DFT results

Within r2SCAN+rVV10, the band of the umbrella of SiH3 bonded to Si (one mode per cell) at the reacting site after the step Si2H6(g) → Si2H5* + H* (at the two atoms of one dimer (bare Si and bare Ge)) on otherwise hydrogen-saturated 2×1 silicon (001) surface (cell covering 2.4 square nanometres) (remark: not checked against measurements; this method's intensities are noisy on Si and Ge, and weak ones by twofold or more; the product may have lower forms) is found to have an infrared intensity (per cell, field normal to the surface) of 3.0 km/mol. Within r2SCAN+rVV10, the band of the twist of NH2 bonded to Hf and N (mixed with the rock of NH2 bonded to Hf and N; bend of NH bonded to Hf and N; one mode per cell) at the reacting site after the step O-HfCl3* + N2H4 → O-HfCl2(NHNH2)* + HCl (earlier: HfCl4 binds at O-H and loses Cl as HCl) on α-cristobalite SiO2(101) slab bearing 4.9 single silanols (≡Si-OH) per square nanometer of surface (cell covering 1.6 square nanometres) (remark: not checked against measurements; the product may have lower forms) is found to have an infrared intensity (per cell, field normal to the surface) of 5.9 km/mol.